Computed values

1. wet-etch step in which aqueous OH⁻ cleaves Ge(OH)₃-H at the Ge-H bond, 3 additional explicit H₂O, etchant at 1 mol L⁻¹, associative reaction path: DLPNO-CCSD(T)/CBS//B3LYP-D4 plus ωB97M-V/SMD solvation (remark: this method missed its lab check; ωB97M-V's barriers for Ge and SiGe are far above those from measured etch rates) Gibbs free energy barrier at 25 °C (largest rise from the reactants or any preceding minimum) 104.0 kJ/mol, common logarithm of the transition-state theory (TST) rate per bond per second in 1 molar etchant at 25 °C -5.4
2. the gas-phase reaction InMe2(acac) → InMe(acac) + Me, acac: acetylacetonato: ωB97M-V//PBE0-D3(BJ) (remark: not checked against measurements) BDE at 298 K 280.5 kJ/mol, ΔG_rxn at 298 K and 1 bar 234 kJ/mol, ΔG_rxn at 500 K and 1 bar 200 kJ/mol, ΔG_rxn at 700 K and 1 bar 167 kJ/mol
3. H⁻ formation from gaseous TaO₂H by electron-induced ion-pair dissociation, leaving TaO₂⁺: PBE0-D3(BJ)//ωB97X-D3(BJ) (remark: not checked against measurements) thermochemical threshold Eth(0 K) 11.03 eV
4. AlH₃(N(CH₃)₃) on RuAl(100), Al termination: RPBE//rev-vdW-DF2 (remark: the same calculation in rev-vdW-DF2 missed its lab check on binding energies) ΔG of adsorption at 200 °C and a pressure of 10 Pa, harmonic adsorbate model 0.14 eV, ΔG of adsorption at 300 °C and a pressure of 10 Pa, harmonic adsorbate model 0.43 eV, ΔG of adsorption at 400 °C and a pressure of 10 Pa, harmonic adsorbate model 0.71 eV